Computed values

compound & case & theory & remark & gain in integrated IR intensity per cell, taken as that of one line of matching height [km/mol] \\
\hline
α-cristobalite SiO2(101) surface with 4.9 single silanol groups per nm² & gain peak (mostly the antisymmetric deformation of CH3 bonded to O) in the infrared difference spectrum (after less before, reacting groups only, field normal to the surface, 20 cm-1 line width) of the step O-H* + Si(nPr)(OMe)3 → O-Si(OMe)3* + C3H8, simulation cell of 1.6 nm² & r²SCAN+rVV10 & not checked against measurements; the product may have lower forms & 12 \\